First-principles data

orthorhombic Li5N3Si in C2221; r²SCAN; mass per unit volume: 2.26 g/cm^3; formation energy ΔEcp relative to the most competing phases: 36 meV atom⁻¹; cohesive energy Ec: 3.85 eV per atom [experiment: Li5N3Si (cubic, Ia-3): density = 2.21 g/cm³ (X-ray)]
monoclinic H2O7Si3 in C2; r²SCAN+rVV10; mass per unit volume: 2.39 g/cm^3; formation energy ΔEcp relative to the most competing phases: 26 meV atom⁻¹; cohesive energy Ec: 5.79 eV per atom [experiment: H2O7Si3 (silhydrite): density = 2.141 g/cm³]